Computed values

Formula; Space group; Case; Method; Result
Li3InMn4Sn4; I4mm; -; GGA-PBEsol; formation energy 0.04 eV per atom
cubic Rb2S; Fm-3m, no. 225; lattice parameters set to K2S values; LDA (VWN); calculated band gap Eg 1.99 eV